PET-MAD-S 1.6+D3(BJ) (machine-learned potential) run on Cd3Br5Cl (No. 8) finished: ΔHf = -1.27 eV atom⁻¹
GGA-PBEsol run on In2GaAs3 (No. 44) finished: ΔHf = -0.22 eV atom⁻¹